Simulation summary

RbCN (space group No. 59)
functional: r2SCAN+rVV10
energy relative to competing phases: 131 meV/atom

potassium lithium titanium selenide KLi<sub>3</sub>TiSe<sub>4</sub> (space group No. 160)
functional: r2SCAN+rVV10
energy relative to competing phases: 15 meV/atom